r2SCAN+rVV10 run on Br1 Ge2 La2 (space group R-3m, rhombohedral) finished: magnetic moment = 0.0 Bohr magnetons per atom
DFT (r2SCAN) run on Bi2 Mg1 Te4 (space group R-3m, rhombohedral) finished: magnetic moment = 0.0 Bohr magnetons per atom
DFT (r2SCAN) run on CsRbAu (space group Cmcm) finished: magnetic moment = 0.0 Bohr magnetons per atom
DFT (r2SCAN) run on Sb7 Ti4 Zr6 (space group P-31m, trigonal) (remark: the magnetic order is undecided) finished: magnetic moment = 0.0 Bohr magnetons per atom